crystal; space group; theory; K_0 [GPa]
monoclinic Al4As2PSb; Pm; PET-MAD-S 1.6 (machine-learned potential); 65
tetragonal PtAu; P4/mmm; CHGNet 0.3.0 (machine-learned potential); 207